Computed values

formula  case  method  remark  result
ZrSi/CdSe(000-1) interface  -  r²SCAN with HSE06 band edges  this method failed a lab check: a barrier's change between two contacts on one III–V crystal; this method failed a lab check: a barrier's change between two nitrides or other such compounds on Si or Ge  Schottky barrier to the conduction band 0.10 eV; Schottky barrier to the valence band 1.31 eV
Mo(110) contact on 4H-SiC(0001) with C replaced by O at the interface  at a coverage of 1.22 × 10¹⁴ atoms cm⁻²  HSE  the cell has a built-in field; an idealized interface; the same calculation in r2SCAN failed its lab check on Si and Ge  Schottky barrier height for electrons 1.79 eV; valence-band Schottky barrier 1.35 eV
a-Ga0.8Ta0.2O1.7 on GaN  -  r²SCAN with hybrid band edges  a learned potential made the glass; this method failed a lab check: barrier for electrons  conduction band offset (CBO, barrier for electrons) 0.99 eV
EuSi2/Si(110) interface  -  r²SCAN with HSE06 band edges  this method failed its lab check  Schottky barrier to the conduction band 0.59 eV; Schottky barrier to the valence band 0.53 eV
Ru(0001) (P63/mmc) on top of MgB7(011) (Imma)  -  r²SCAN+rVV10 with HSE06 band edges  this method failed a lab check: a barrier's change between two metals on one substrate  Schottky barrier to the conduction band 1.13 eV; Schottky barrier to the valence band 1.03 eV
Rh3Te2/O-terminated diamond(001) interface  -  r²SCAN with HSE06 band edges  this method failed its lab check  Schottky barrier to the conduction band 2.85 eV; Schottky barrier to the valence band 2.45 eV
SrGe/Si(111) interface  -  r²SCAN with HSE06 band edges  -  Schottky barrier to the conduction band 0.69 eV; Schottky barrier to the valence band 0.43 eV
Zr5Si3/ZnO(10-10) interface  -  r²SCAN with HSE06 band edges  this method failed its lab check  Schottky barrier to the conduction band -0.59 eV; Schottky barrier to the valence band 3.09 eV